## near-interface V_O at Si(001)/SiO2, interface model 3, 5.7 Å into the amorphous SiO2 from interface 1, total charge +1, reaction: Si-H-Si → Si-Si + H on a nearby anion
HISS + transition-state theory with a kT/h prefactor results
remark: one path at one site in one model; not checked against measurements
log10 of the forward rate constant (s⁻¹) from the ZPE-corrected barrier at 125 °C: -21.4
log10 of the forward rate constant (s⁻¹) from the ZPE-corrected barrier at 400 °C: -7.1
common logarithm of the zero-point-corrected back-reaction rate in s⁻¹ at 125 °C: -9.1
common logarithm of the zero-point-corrected back-reaction rate in s⁻¹ at 400 °C: 0.1

## paratellurite (TeO2), Br_O center
HSE06 hybrid DFT results
remark: this charge state isn't settled
nearest-neighbour Br–Te distance, charge state +1: 2.59 Å
off-center distance of the Br dopant, charge state +1: 0.33 Å
nearest-neighbour Br–Te distance, charge state -1: 2.59 Å
off-center distance of the Br dopant, charge state -1: 0.28 Å
nearest-neighbour Br–Te distance, charge state -3: 2.83 Å
off-center distance of the Br dopant, charge state -3: 0.45 Å

## CH3C(CH2)OH adsorbed on Al/Cu-terminated η2-CuAl(001) (axes b < c < a)
r²SCAN+rVV10//rev-vdW-DF2 results
remark: the same calculation in rev-vdW-DF2 missed its lab check
surface binding energy of the adsorbate, Eb (negative if bound): -1.79 eV
ΔE_form with CH4, H2O and H2 gases as the energy reference: 1.94 eV

## the reaction Rh(cod)(Cp)* + O* → Rh(cyclo[CCHCHCHCH])(cod)* + OH* on Rh(100), cod: 1,5-cyclooctadiene
harmonic transition-state theory on rev-vdW-DF2 results
remark: this method missed its lab check on barriers
log10 of the forward rate coefficient in s⁻¹ per surface site at 200 °C, for unit coverages of the reactants: 4.8
log10 of the forward rate coefficient in s⁻¹ per surface site at 300 °C, for unit coverages of the reactants: 6.1
log10 of the forward rate coefficient in s⁻¹ per surface site at 400 °C, for unit coverages of the reactants: 7.0

## Sn-doped polar orthorhombic HfO2 (Pca2₁) with Sn on 6.25% of cation sites, (001) film at 0% biaxial strain, one quasi-random Hf30Sn2O64 cell
r2SCAN meta-GGA results
remark: not checked against measurements
⟨ε^S⟩, static relative permittivity: 21.7
static dielectric constant normal to the film at fixed strain: 22.9
direction-averaged optical permittivity: 4.70
static relative permittivity εr along the long axis a at constant strain: 18.8
clamped static relative permittivity along b: 23.5
low-frequency dielectric constant along [001], the polar axis, at constant strain: 22.9

## bare InAs(110), band of the umbrella of CH3 bonded to N (mixed with the antisymmetric deformation of CH3 bonded to Si; 2 modes per cell) at the reacting site after the step SiMe3(NMe2) → SiMe3* + NMe2*, 1.6 nm² cell
rev-vdW-DF2 results
remark: not checked against measurements; the product may have lower forms
IIR per cell (E ⊥ surface): 5.1 km/mol

## the gas-phase addition W((CH3)3CN)2(N(CH3)2)2 + N2H4 → W((CH3)3CNH)((CH3)3CN)(N(CH3)2)2(NH2NH)
ωB97X-D3(BJ) results
H···N distance for the cleaved bond in the product: 4.07 Å
Mayer bond order (MBO) of the cleaved H–N bond in the product: 0.00
length of the new tungsten–nitrogen bond in the reaction product: 2.03 Å
Mayer bond order of the new W-N bond in the product: 1.06
length of the new hydrogen–nitrogen bond in the reaction product: 1.01 Å
Mayer bond order of the new H-N bond in the product: 0.93

## beta-Si3N4 (P6_3/m), Ta_i center, net spin 0 μB at charge -1 and 1 μB at charge -2, in a metastable form at charge -1
HISS results
remark: one charge is never the lowest (negative U); a lower electronic state was found; the same atoms are lower as another defect
configuration-coordinate difference ΔQ between the q = -1 and q = -2 equilibrium geometries: 1.29 amu^½ Å
max. atomic displacement, -1/-2: 0.07 Å

## fluorinated m-HfO2(-111) slab with 18.3 F atoms per nm² of surface, surface Hf atom (bonded to 3 O and 4 F, and to O of the adsorbate; 2.1 Å below the adsorbate-free surface's top heavy atom) beside intact adsorbed acetone, coverage 0.76 per nm²
r²SCAN ΔSCF on r²SCAN+rVV10 geometries results
remark: its lab check passed, but had no case like this; the surface is metastable, as it has a lower form; a bond of the surface opens; less sure for a transition metal in a compound
Hf 4f7/2 binding energy shift relative to the substrate peak: 0.98 eV
Hf 4f7/2 initial-state shift vs. the substrate line: 0.76 eV
core-hole screening contribution to the Hf 4f7/2 BE shift relative to the substrate signal: 0.22 eV

## SnCl2 + Si2Cl6 → Sn(SiCl3)Cl + SiCl4 (silylation, gas phase)
r²SCAN-D4//ωB97X-D3(BJ) results
remark: not checked against measurements
ΔH_rxn at 298 K: 40.8 kJ mol⁻¹

## (001)-oriented polar orthorhombic ZrO2 (space group Pca2_1) between short-circuited (110)-oriented tungsten electrodes, 8 cation planes thick, bcc W strained to fit the film, abrupt single-domain model, polarization counted from cubic fluorite, with 1/2 F added for each outermost cation at its top interface, polarized away from the top interface, at the interface that the polarization points away from
r²SCAN+rVV10 results
remark: not checked against measurements
areal density of Zr(film)–W(electrode) contacts: 23.8 per nm²
shortest Zr(film)–W(electrode) distance: 3.16 Å
average length of interfacial contacts between Zr atoms of the film and W atoms of the electrode: 3.61 Å

## θ_O = 0.5 ML on Mo(110), threefold hollow sites, (2×1), band of the rock of CH3 bonded to N (the highest in wavenumber of 4 such; one mode per cell) at the reacting site after the step SiMe3(NMe2) → SiMe3* + NMe2*, 1.1 nm² cell
DFT (PBEsol) results
remark: such values missed their lab check in r2SCAN+rVV10; the product may have lower forms
ω_harm: 1162 1/cm